Calculated properties

When a (110)-oriented surface of W-Cr compound WCr (Pm-3m, No. 221) (film 10.6 angstroms in thickness) is calculated with HSE12, the calculated band gap is 0.00 eV.